Calculated properties

LaY₅As₆ (#12), (010) slab, t_film = 6.2 Å by r2SCAN+SOC (remark: doubtful: it includes the strain energy of another functional's geometry) -> surface energy per unit area 1.6 J/m2
Ca2Pd6Sb (C2/m) by rMS-RPBEl -> N(E) within ~0.4 eV of EF 0.457 states/eV per atom
Zr₂ScFe₂Cu (#107) by SevenNet-0 (machine-learned potential) -> polycrystalline shear modulus in the Voigt-Reuss-Hill approximation 5.80 GPa, Young's modulus E in the Hill approximation 17.14 GPa, highest zone-center phonon frequency of the computed cell 225.2 1/cm, energy of mixing ΔE_mix (reference states: Sc₃Fe₂Cu and Zr₃Fe₂Cu, both in space group P4/mmm) -17.82 meV/atom, Voigt-Reuss-Hill Poisson ratio ν_VRH 0.477
ZnCr2Te4 (Fd-3m), neutral Te vacancy, 28-atom cell, from the pure elements by DFT-PBEsol -> E_form 2.6 eV